Computed values

Compound; Space group; Case; Theory; Surface energy [J/m²]
Sn2STe; Cm; (010) surface, 4.3 Å film; GGA-PBEsol; 0.23